| compound | case | method | remark | result |
|---|---|---|---|---|
| otherwise H-covered Si(001)-2×1 with rebonded SB steps | reaction P(SiH3)3(g) → P(SiH3)2* + SiH3* (dissociative adsorption) at two neighbouring rebonded atoms at a step's foot (bare Si and bare Si), 4.73 nm² cell | rev-vdW-DF2//r2SCAN+rVV10 | not checked against measurements | E_ads before reaction (negative = bound) -1.70 eV; reaction energy ΔE, separated reactants → product -2.93 eV |
| otherwise clean Ge(001)-(2×1) surface | reaction SiH2Cl* → SiH2* + Cl* (decomposition of an adsorbed fragment; the group's Cl moves to a surface Ge atom that is bonded to its site, and its Si atom bonds to a surface Ge atom that is bonded to its site) at neighbouring atoms of two dimers in one row (Ge-SiH2Cl and Ge-Cl), slab model with a 2.56 nm² lateral cell | HSE06-D3(BJ)//r2SCAN+rVV10 | not checked against measurements | energy of the products relative to the reactants 0.23 eV; ΔE_rxn, product at the best site found 0.09 eV |
| gaseous N,N-dimethylpropylamine (NMe2Pr) | C atom (bonded to 2 H, N and C), isolated molecule | RPBE ΔSCF on r2SCAN+rVV10 geometries | - | C 1s binding energy (referenced to the vacuum level, calibrated to one measured line) 290.99 eV; ΔEB(C 1s) relative to C bound to 4 H in CH4(g) 0.15 eV |
| amorphous In-Ga-Zn-O (In:Ga:Zn = 4:2:3) | Ga atom (bonded to 4 O at 1.82 to 1.88 Å), undefected host, quenched structure no. 3 | r²SCAN | such values missed their lab check; a learned potential made the glass | ⁷¹Ga quadrupole coupling C_Q (eQV_zz/h) 14.3 MHz; electric field gradient asymmetry parameter 0.20 |